Computed values

Tl2TaNbO2Br8 (P1, no. 1)
functional: HSE06 hybrid DFT
remark: doubtful: it includes the strain energy of another functional's geometry
mixing energy relative to TlNbOBr4 and TlTaOBr4 in the C2 structure: 2.081 meV/atom